DFT results

Compound  Case  Method  Remark  Result
TS3 of HF2⁻ attack on the Si-Si bond of the silicon cluster model Si(OH)3-SiH(SiH3)2 in aqueous solution  3 further explicit waters, etchant at 1 mol/L, associative path; at this point: H transfer  B3LYP-D4/C-PCM  -  Si-Si distance (bond to the leaving group) 4.554 Å; magnitude of the imaginary frequency 676 cm-1
the first intermediate in the aqueous cleavage of the Si-Si bond of Si(OH)3-Si(GeH3)3 (a cluster model of SiGe) by HF  3 further explicit waters, etchant at 1 mol/L, associative path; at this point: adduct  B3LYP-D4/C-PCM  -  Si-Si distance (bond to the leaving group) 2.356 Å; Si-F distance (new bond) 1.766 Å; angle between the new bond and the bond to the leaving group 88 degrees
the second transition state in the aqueous oxidation of the Si-Si bond of SiF3-SiH2BH3⁻ (a cluster model of boron-doped silicon) by HO2⁻  3 further explicit waters, etchant at 1 mol/L, multistep oxidation; at this point: Si-O forms, Si-Si breaks, O-O breaks and H transfer  B3LYP-D4/C-PCM  continuum solvation is poor at so high a charge  Si-Si distance (bond to the leaving group) 2.445 Å; magnitude of the imaginary frequency 471 cm-1
SiH2(SiH3)-SiH3 (Si cluster model), second transition state of Si-Si bond cleavage by HF2⁻ in aqueous solution  4 further explicit waters, etchant at 1 mol/L, associative path; at this point: Si-Si breaks and 2 H transfers  B3LYP-D4/C-PCM  -  Si-Si distance (bond to the leaving group) 3.403 Å; magnitude of the imaginary frequency 819 cm-1
second transition state in the aqueous oxidation of the Si-Si bond of SiF-Si at a corner of a ten-atom cage cut from silicon and capped with H, as on a (111) face (a cluster model of silicon) by H2O2 with HCl  3 further explicit waters, etchant at 1 mol/L, its parts already together, multistep oxidation; at this point: Si-O forms, Si-Si breaks, O-O breaks and H transfer  B3LYP-D4/C-PCM  -  Si-Si distance (bond to the leaving group) 2.518 Å; magnitude of the imaginary frequency 303 cm-1
second intermediate in the aqueous cleavage of the Si-Si bond of SiH2(NH2)-SiH3 (a cluster model of silicon-rich nitride) by HF2⁻  3 further explicit waters, etchant at 1 mol/L, associative path; at this point: adduct  B3LYP-D4/C-PCM  -  Si-Si distance (bond to the leaving group) 2.419 Å
TS3 of OH⁻ attack on the Si-Si bond of the silicon cluster model Si(SiH3)F2-SiH3 in aqueous solution  6 further explicit waters, etchant at 1 mol/L, associative path; at this point: 2 H transfers  B3LYP-D4/C-PCM  -  Si-Si distance (bond to the leaving group) 5.722 Å; magnitude of the imaginary frequency 595 cm-1
the second intermediate in the aqueous oxidation of the Si-Si bond of SiH3-SiH3 (a cluster model of silicon) by HO2⁻  no further explicit waters, etchant at 1 mol/L, multistep oxidation; at this point: adduct  B3LYP-D4/C-PCM  -  Si-Si distance (bond to the leaving group) 2.371 Å; Si-O distance (new bond) 1.879 Å; angle between the new bond and the bond to the leaving group 86 degrees
the second transition state in the aqueous oxidation of the Si-Si bond of Si(OH)3-Si(SiH3)2GeH3 (a cluster model of SiGe) by HO2⁻  3 further explicit waters, etchant at 1 mol/L, multistep oxidation; at this point: Si-O forms, Si-Si breaks, O-O breaks and 2 H transfers  B3LYP-D4/C-PCM  -  Si-Si distance (bond to the leaving group) 2.476 Å; magnitude of the imaginary frequency 454 cm-1
the transition state of the gas-phase addition VOCl3 + Si2H6 → V(SiH3O)(SiH3)Cl3  singlet path  ωB97X-D3(BJ)  -  Si-Si distance (breaking bond) 2.66 Å; Si-Si Mayer bond order (breaking bond) 0.41; V-Si distance (forming bond) 2.55 Å; V-Si Mayer bond order (forming bond) 0.60; Si-O distance (forming bond) 2.14 Å; Si-O Mayer bond order (forming bond) 0.38
reactant complex of the gas-phase oxidative addition Mo(EtCp)2 + Si2H6 → Mo(EtCp)2(SiH3)2  in the S = 1 spin state  ωB97X-D3(BJ)  -  Si-Si distance (bond that the reaction breaks) 2.33 Å; Si-Si Mayer bond order (bond that the reaction breaks) 0.94; Mo-Si distance (shorter bond that the reaction forms) 4.32 Å; Mo-Si Mayer bond order (shorter bond that the reaction forms) 0.00; Mo-Si distance (longer bond that the reaction forms) 4.38 Å; Mo-Si Mayer bond order (longer bond that the reaction forms) 0.00
the second transition state in the aqueous oxidation of the Si-Si bond of SiF3-SiH3 (a cluster model of silicon) by ClO⁻  3 further explicit waters, etchant at 1 mol/L, multistep oxidation; at this point: 2 Si-O bonds form, Si-Si breaks, O-Cl breaks and 2 H transfers  B3LYP-D4/C-PCM  -  Si-Si distance (bond to the leaving group) 2.402 Å; magnitude of the imaginary frequency 492 cm-1; Si-O distance (forming bond) 2.052 Å; angle between the forming bond and the bond to the leaving group 80 degrees
transition state in the aqueous cleavage of the Si-Si bond of SiH(SiH3)2-SiH3 (a cluster model of silicon) by HF  6 further explicit waters, etchant at 1 mol/L, direct path with no adduct; at this point: Si-F forms, Si-Si breaks and H transfer  B3LYP-D4/C-PCM  -  Si-Si distance (bond to the leaving group) 3.524 Å; magnitude of the imaginary frequency 185 cm-1; Si-F distance (forming bond) 1.680 Å; angle between the forming bond and the bond to the leaving group 175 degrees